Pca2_1 HfO$_{2}$ (011) slab in vacuum (8 cation layers), polar axis: c, supercell: 1×2, negative-to-positive face transfer: 1 O²⁻ per 74 Å² by one-shot HSE06 on r2SCAN+rVV10 orbitals and geometries (remark: not checked against measurements; rough, as the bare film leaves this phase) -> energy change relative to the bare film per pair of surface charges added (negative = favorable) 2.495 eV
a free-standing (001) film of 6 cation layers cut from polar orthorhombic (Pca21) Hf0.5Zr0.5O2, polar axis c, Hf and Zr in alternate planes, with 1 HF taken up on each face per 26 Å² cell, faces named by its polarization as cut by PBEsol on r2SCAN+rVV10 geometries (remark: not checked against measurements; the film left that phase as it relaxed, and what it became depends on the search; rough, as the bare film leaves this phase) -> ΔE$_{ads}$ per HF vs. the bare slab (exothermic if negative) -1.969 eV
Pca2_1 ZrO$_{2}$ (001) slab in vacuum (6 cation layers), spontaneous polarization along c, positive termination takes up 1 NH$_{2}$⁻ and negative termination 1 H⁺, both per 27 Å² by r2SCAN+rVV10 (remark: not checked against measurements; rough, as the bare film leaves this phase) -> formation energy per pair of surface charges from the clean film and NH$_{3}$ (negative when energetically favoured) -1.027 eV